{"formula": "monoclinic ZrO2", "sg": "P21/c", "case": "Co on Zr's site, charge 0, spin 5/2, about C1 symmetry, nucleus: O with 2 Zr at 2.02 to 2.03 Å and 1 Co at 2.06 Å, 2.06 Å from the atom with the most spin", "xc": "hybrid DFT (HSE06)", "¹⁷O principal hyperfine coupling constant (smallest in magnitude) [MHz]": -6.31, "principal component of A(¹⁷O) with the second-largest magnitude [MHz]": -6.94, "largest-magnitude principal value of the ¹⁷O hyperfine tensor [MHz]": -19.1, "core spin-polarisation contribution to A_iso(¹⁷O) [MHz]": 3.49}
{"formula": "magnesia (MgO)", "sg": "Fm-3m", "case": "Al_Mg-N_O associate, most favourable atomic arrangement for each defect charge", "xc": "hybrid DFT (HSE06)", "remark": "the supercell may bias an open shell's anisotropy; not checked against measurements", "(+1/0) charge transition level above the VBM at -1.5% hydrostatic volume change [eV]": 1.758, "(+1/0) charge transition level above the VBM at +1.5% hydrostatic volume change [eV]": 1.769, "defect level (+1/0) above Ev with -2% biaxial strain in the (001) plane, in the energetically preferred orientation [eV]": 1.702, "defect level (+1/0) above Ev with +2% biaxial strain in the (001) plane, in the energetically preferred orientation [eV]": 1.744, "defect level E(+1/0) − Ev in the most stable orientation, uniaxially stressed along [110] to -1% strain [eV]": 1.757, "defect level E(+1/0) − Ev in the most stable orientation, uniaxially stressed along [110] to +1% strain [eV]": 1.752}
{"formula": "InAlP2 (indium aluminum phosphide)", "sg": "P-4m2", "case": "Nb_Al defect, best-case growth conditions for incorporation, μ_Nb = -1.45 eV and μ_Al = -0.74 eV with the elemental standard states as zero", "xc": "r2SCAN with HSE06 band edges", "remark": "the defect may not keep this charge in a larger cell; not checked against measurements", "E_form at the VBM (q = -2) [eV]": 7.51}
{"formula": "aqueous conversion of [Zn(C5H7O2)(OH)(H2O)3] (octahedral, singlet, ligand bound by 2 carbonyl O) to [Zn(C5H7O2)(OH)(H2O)2] (square pyramidal, singlet, ligand bound by 2 carbonyl O)", "case": "balanced by liquid water; ligand, in any protonation state: acetylacetonate", "xc": "ωB97M-V/SMD//B3LYP-D4 with 12 explicit outer waters and a learned potential's vibrations", "remark": "not checked against measurements; unsure by about 10 kJ/mol", "standard ΔG at 25 °C [kJ/mol]": 13.0}
{"formula": "adsorbate-free Co(0001) surface", "case": "ordered monolayer of the phosphonic acid C11H26NO3P (R-PO(OH)2 → RPO3H* + ½ H2, R = 11-aminoundecyl), Γ = 3.81 molecules nm⁻², 1/cell", "xc": "rev-vdW-DF2", "remark": "this kind of calculation missed its lab check; such tilts were far too large", "off-normal tilt of the molecular chains [deg]": 52}
{"formula": "amorphous Ga-Zn oxide (Ga:Zn = 1:2)", "case": "Zn atom (bonded to 4 O; 3.47 Å from the defect) at an O vacancy holding one H (charge -1; as H on metal; the missing O was bonded to 1 Ga and 3 Zn; nearest metals Ga at 1.8 Å, Zn at 2.1 Å, Zn at 2.2 Å, Zn at 2.8 Å and Zn at 3.2 Å)", "xc": "HSE06 on r2SCAN geometries", "remark": "such values missed their lab check; a learned potential made the glass; metals trap two of the electrons, and in HSE06 such forms are almost never as stable as charge +1", "⁶⁷Zn NMR quadrupolar coupling parameter C_Q [MHz]": 34.4}
{"formula": "wz-GaN:Li,P with 4.17% Li and 4.17% P as percentages of all cation sites", "case": "no applied stress, one quasirandom Ga44Li2P2N48 supercell, single-domain homogeneous reversal by way of the h-BN-type structure", "xc": "r2SCAN+rVV10", "mean anion shift relative to the cation sublattice [angstrom]": 1.271, "average effective charge carried by an anion during switching [e]": -2.98}
{"formula": "antiferroelectric lead zirconium oxide", "case": "Ag_Zr defect", "xc": "DFT (r2SCAN)", "d_min(Ag–O), q = -3 [angstrom]": 2.20, "distance of the Ag atom from the lattice site, charge -3 [angstrom]": 0.64}
{"formula": "lanthanum-doped HfO2 in the polar Pca2_1 phase, La on 6.25% of cation sites with compensating V_O on 1.56% of O sites", "case": "(111)-oriented film at -3% epitaxial strain, biaxial, one Hf30La2O63 special quasirandom structure, uniform switching in which polar layers become spacers and vice versa", "xc": "DFT (LDA)", "remark": "the same calculation in r2SCAN+rVV10 missed its lab check; real films switch at far lower fields", "intrinsic coercive field for forward switching, from the steepest slope of the energy path [MV/cm]": 9.1, "Ec (intrinsic, max. path slope, backward) [MV/cm]": 6.6}
{"formula": "β-gallia", "case": "Au_Ga defect, Ga site with O coordination number 6 and average bond distance 2.00 Å, supercell moment 0 μB for charge 0, 1 μB for charge -1", "xc": "DFT (r2SCAN)", "remark": "the host also self-traps holes; such values missed their lab check", "0 K emission peak width (FWHM) for capture of a VBM hole by the -1 charge state [eV]": 0.51}
{"formula": "BN", "sg": "F-43m", "case": "O on N's site next to O on N's site, charge 0, Cs symmetry, atom: the defect's O with the shorter distance to its nearest B, with 3 B as neighbours", "xc": "RPBE at r2SCAN's lattice", "Einstein frequency along the stiffest axis (all other atoms fixed) [cm⁻¹]": 836}
{"formula": "the aqueous cleavage of the Al-Sb bond of Al(OH)2(H2O)-SbH2 (a cluster model of AlSb) by H3PO4", "case": "3 further explicit waters, etchant at 1 mol/L, a path on which the metal first binds the new group", "xc": "PBE0-D3(BJ)/SMD//B3LYP-D4", "remark": "this method missed its lab check; includes the metal's uptake of water; the metal may hold too few waters", "Gibbs free energy of the product complex relative to the separated reactants at 25 °C [kJ/mol]": -93.2}